| formula | functional | valence band offset of HfO2 with respect to GeAsSe [eV] | conduction band offset of HfO2 with respect to GeAsSe [eV] |
|---|---|---|---|
| film of tetragonal HfO2(001) on orthorhombic GeAsSe(001) | r2SCAN+rVV10 with HSE06 band edges | -2.21 | 1.82 |